DFT results

DFT-HSE06 run on Sr2Ca3F10 [R-3m, #166] finished: calculated smallest direct gap = 9.27 eV
DFT-r2SCAN run on CsTa6Si6N15 [P-62m, #189] finished: weighted surface energy of the Wulff shape = 0.74 J m⁻², percentage of total facet area from the dominant form in the equilibrium morphology = 76 %, flatness of the crystal's equilibrium form = 5.89, elongation of the Wulff shape = 1, sphericity Ψ of the equilibrium particle shape = 0.57, formation energy at a particle size of 5 nm = -1.138 eV/atom
r²SCAN+U run on MnPt2O6 [Pnnm, #58] finished: density = 9.71 g/cm^3, signed distance to the hull of all other phases (positive above) = 11 meV atom⁻¹
DFT-PBEsol run on SrIr2BeB [Fdd2, #43] finished: enthalpy of formation = -0.48 eV/atom
HSE06 with spin-orbit coupling where it matters, averaged at 300 K, over all directions run on Ag2Ga2Te3Se [C2, #5] finished: direction-averaged hole mass from HSE06 = 0.39 m₀
r²SCAN+rVV10 run on In6IrO12 [R-3, #148] finished: mean atomic volume = 12.1 Å³/atom
DFT-r2SCAN run on W2Pt2C [P-3m1], (01-13) surface finished: E_vac − EF = 4.45 eV
DFT-r2SCAN run on Th7Co4Ge2Si7 [P21/m] finished: density = 8.86 g/cm^3, signed distance to the hull of all other phases (positive above) = 57 meV atom⁻¹, cohesive energy = 5.77 eV/atom, density of states at the Fermi energy = 0.56 per eV per atom
DFT-r2SCAN run on TiV2N3 [Immm, #71] finished: shear modulus = 184 GPa, elastic modulus (E) = 450 GPa
DFT-r2SCAN run on AlSiCN [P3m1, #156] finished: shear modulus = 161 GPa, elastic modulus (E) = 388 GPa
r²SCAN+U run on MnPdTeO6 [P312, #149] finished: mean atomic volume = 11.3 Å³/atom
G0W0 with spin-orbit coupling run on InGa4As5 [P2_1, #4] finished: calculated bandgap energy = 1.15 eV [experiment: Ga0.8In0.2As (alloy, F-43m): band gap = 1.13 eV (film, 300 K, direct; epitaxial single crystal on (100) GaAs, n = 1e17-1e18 cm-3, electroreflectance)]
DFT-r2SCAN run on Ti3WN5 [P3m1, #156] finished: shear modulus = 186 GPa, elastic modulus (E) = 464 GPa
DFT-r2SCAN run on BaCu4Ag [Cmmm, #65] finished: enthalpy of formation = 0.00 eV/atom
r²SCAN+rVV10 run on CaCdPd2Sn4O12 [Pmmm], (001) surface finished: E_surf = 1.57 J m⁻²
r²SCAN+rVV10 run on Zr5SnB8Bi [P3m1, #156] finished: mean atomic volume = 13.5 Å³/atom
r²SCAN+rVV10 run on KBi2 [Fd-3m] finished: density = 7.16 g/cm^3, signed distance to the hull of all other phases (positive above) = -40 meV atom⁻¹, cohesive energy = 2.35 eV/atom, density of states at the Fermi energy = 0.38 per eV per atom
DFT-r2SCAN run on ZrNb3C4 [R-3m], (01-18) surface (remark: on (01−18), next to C and Zr) finished: ΔE‡_diss(H2*, r²SCAN) = 0.63 eV, dissociative adsorption barrier of gas-phase H2 (r2SCAN) = 0.47 eV, final-state energy for H2 dissociation onto adjacent sites (r2SCAN) = 0.27 eV, TS energy for H2 bond scission calculated with the r2SCAN meta-GGA = 0.47 eV
DFT-HSE06 run on Ga3Al5O12 [C2/m] finished: enthalpy of formation = -2.69 eV/atom
G0W0@r²SCAN run on Ba3AlO3NHF [Pnma, #62] finished: calculated minimum direct gap minus fundamental gap from G0W0, excluding exciton binding = 0.00 eV
DFT-PBEsol run on Cr4SiB4 [Immm, #71] finished: enthalpy of formation = -0.53 eV/atom
r²SCAN+rVV10 run on wurtzite-derived Zn2SbN3 [Cmc2_1, #36] finished: enthalpy of formation = -0.03 eV/atom
DFT-r2SCAN run on Y6Ge17 [P-62m, #189] finished: mean atomic volume = 22.4 Å³/atom
DFT-PBEsol run on LaOsAl2 [Cmcm, #63] finished: bulk modulus K = 85 GPa